Calculated properties

compound & space group & system & method & calculated band gap Eg [eV] & observed \\
\hline
ZnTe (zinc telluride) & P6₃mc & under 2 GPa pressure & GW (G₀W₀@r2SCAN) & 2.63 & ZnTe (cubic, F-43m) at ambient pressure: band gap 2.26 eV (300 K) \\
2H-tin(IV) sulfide & P3̄m1 & +0.8% axial strain in the [112̄0] direction & r2SCAN+D3(BJ) & 1.67 & unstrained SnS2 (2H, P-3m1): band gap 2.2 eV (indirect) \\